Computed values

1. PtCu3 [Pm-3m], at 4.5 GPa: PBEsol shear modulus (Hill average) 67.32 GPa, Young's modulus (Hill average) 183.2 GPa, elastic constant C11 268.5 GPa, elastic constant C12 194.8 GPa, elastic constant C44 100.8 GPa, Poisson's ratio (Hill average) 0.361